Computed values

## pristine CoSi₂(111) terminated by a complete Si–Co–Si triple layer, surface Si atom (bonded to 3 Co and 3 Si, and to Ga of the adsorbate; level with the adsorbate-free surface's top heavy atom) beside reacted GaEt3 (split into C4H10Ga (on Co and Si) and C2H5 (on Si)), coverage 0.91 × 10¹⁴ cm⁻²
r²SCAN+rVV10 results
remark: other products may be lower
min. Si-Co bond distance: 2.25 angstrom
longest Si-Co bond distance: 2.28 angstrom
minimum bond distance r_min(Si–Si): 2.60 angstrom
Si-Si bond length (max): 2.62 angstrom
silicon–gallium bond distance to the adsorbate: 2.71 angstrom